HSE06 predicts that strontium replacing gallium (Sr(Ga)) in GaAs (q = -1, Sr displaced from the lattice site after relaxation) (remark: from a small supercell, whose images affect the defect strongly) has a distance r(Sr–As) to the 3 nearest As atoms adjacent to Sr or to its site before relaxation of 2.88 Å, a k_stretch(Sr–As) for the 3 nearest As neighbouring Sr or its starting site of 5.1 eV/Å², a Sr–As distance (4th nearest As among the neighbors of Sr and of its original site) of 2.90 Å and a Sr–As stretching force constant for the 4th nearest As among the neighbors of Sr and of its initial site of 5.3 eV/Å².